Q: What does PBE+rVV10L give for CSiO4 (F-43m)?
A: The theoretical smallest direct gap is 5.578 eV.